First-principles data

1. Ta<sub>2</sub>WMoS<sub>8</sub> (space group P3m1), neutral tungsten on the tantalum site (site 1 of 2), 48 atoms per supercell: rev-vdW-DF2 electronic density of states near the Fermi level (within about 0.4 eV) 0.303 states/eV per atom
2. Cr<sub>4</sub>Ga (space group I4/m), vanadium-for-chromium substitution, V doping level: 12.5%: DFT (LDA) (remark: doubtful: the average over energy may be far from the value at the Fermi level itself, and can even change the other way) electronic density of states near the Fermi level (within about 0.4 eV) 0.733 states/eV per atom
3. La<sub>2</sub>Cu<sub>3</sub>MnGe<sub>4</sub> (space group C222): DFT-HSE06 electronic density of states near the Fermi level (within about 0.4 eV) 0.224 states/eV per atom, spin polarisation in the vicinity of the Fermi level 18.61 %, max. atomic spin moment m<sub>s</sub> 4.210 Bohr magnetons
4. MgAuIn (space group P-62m), neutral gold on the magnesium site, 27 atoms per supercell: optB88-vdW electronic density of states near the Fermi level (within about 0.4 eV) 0.305 states/eV per atom
5. platinum (space group I4/mmm): HSE12s electronic density of states near the Fermi level (within about 0.4 eV) 1.186 states/eV per atom
6. WMoCr (space group P3m1), neutral tungsten-site vacancy (14-fold site), 36 atoms per supercell: DFT-r2SCAN electronic density of states near the Fermi level (within about 0.4 eV) 0.661 states/eV per atom
7. L12 Pt<sub>3</sub>Al, molybdenum-for-aluminum substitution, substitution level 1/8: N12-SX electronic density of states near the Fermi level (within about 0.4 eV) 0.367 states/eV per atom
8. ScAgZn<sub>2</sub> (space group Fm-3m), neutral scandium-site vacancy, 32 atoms per supercell: r²SCAN+SOC electronic density of states near the Fermi level (within about 0.4 eV) 0.414 states/eV per atom
9. Pt<sub>7</sub>Sn (space group Fm-3m), palladium-for-platinum substitution (next to 12 Pt), substitution level 1/28: DFT-r2SCAN electronic density of states near the Fermi level (within about 0.4 eV) 0.955 states/eV per atom
10. Mg14CrGa (space group P-6m2), neutral Cr-on-Mg antisite (next to 1 Cr, 1 Ga and 10 Mg), 32-atom cell: DFT-PBEsol electronic density of states near the Fermi level (within about 0.4 eV) 0.436 states/eV per atom, spin polarisation in the vicinity of the Fermi level -9.14 %, M<sub>tot</sub> per cell 11.79 Bohr magnetons, max. atomic spin moment m<sub>s</sub> 3.892 Bohr magnetons
11. Zr5Al3N (space group P63/mcm): DFT-PBEsol electronic density of states near the Fermi level (within about 0.4 eV) 0.712 states/eV per atom
12. ZrCu<sub>3</sub> (space group C2/m): vdW-DF-C09 electronic density of states near the Fermi level (within about 0.4 eV) 0.868 states/eV per atom